Calculated properties

compound	symmetry	case	theory	longest distance from Pb to its first shell of neighbours [Å]	strain normal to the (001) plane [%]
PbSi5	C2/m	+1.2% biaxial strain in the (001) plane	r²SCAN	2.667	-0.553